Simulation summary

AlN2Sc [No. 156], +0.75% [0001] uniaxial strain by r²SCAN => energy relative to the unstrained cell 0.272 meV/atom, uniaxial stress, positive in tension 0.973 GPa
S [No. 152], +2.4% equibiaxial strain in (11-20), other strain components zero by PBE+D3(BJ) => energy relative to the unstrained cell 6.287 meV/atom, mean in-plane stress, positive in tension 1.784 GPa
brannerite-type CdV2O6 [C2/m], +1% biaxial strain in the (010) plane by PET-OMat-S (machine-learned potential) => energy relative to the unstrained cell 0.901 meV/atom, mean in-plane stress, positive in tension 1.030 GPa
AsGaIn2N2 [No. 156], -2% [0001] uniaxial strain by PBE+D3 => energy relative to the unstrained cell 3.282 meV/atom, uniaxial stress, positive in tension -2.837 GPa